[HSE06 hybrid DFT] monoclinic Zn2GeSiN4 in P2_1: calculated band-gap energy = 4.1 eV
[r2SCAN meta-GGA] GaAl(PO4)2 in P3221: calculated band-gap energy = 5.8 eV
[G0W0 with spin-orbit coupling] Ag4SiO4 in P42/n: calculated band-gap energy = 2.0 eV
[r2SCAN meta-GGA] monoclinic YNi2B2 in C2/c: calculated band-gap energy = 0.0 eV
[HSE06 hybrid DFT] orthorhombic AlTeI in Pnma: calculated band-gap energy = 3.0 eV
[HSE06 hybrid DFT] monoclinic Ta2As4O15 in P2_1: calculated band-gap energy = 5.3 eV
[an optimally tuned hybrid with spin-orbit coupling] monoclinic Sr3CaHf4O12 in Pm: calculated band-gap energy = 6.7 eV
[HSEsol] tetragonal Zn7Sn8BiAs16 in I-4: calculated band-gap energy = 0.0 eV
[HSE06 hybrid DFT] rhombohedral CdInPSe in R3m: calculated band-gap energy = 1.4 eV
[HSE06 hybrid DFT] monoclinic K2In2Sb3 in P2_1/c: calculated band-gap energy = 1.4 eV
[HSE06 hybrid DFT] monoclinic Ag2CrF8 in P2_1/c: calculated band-gap energy = 2.6 eV
[r2SCAN meta-GGA] tetragonal TiAuGa2 in P4/mmm: calculated band-gap energy = 0.0 eV
[r2SCAN+rVV10] orthorhombic HfMoO4 in Cmmm: calculated band-gap energy = 0.0 eV
[r2SCANh] rhombohedral Ti8O13 in R-3: calculated band-gap energy = 0.7 eV
[r2SCAN+rVV10] RbV5Se8 in C2/m: calculated band-gap energy = 0.0 eV
[HSE06 hybrid DFT] orthorhombic Zr3BiN in Cmcm: calculated band-gap energy = 0.0 eV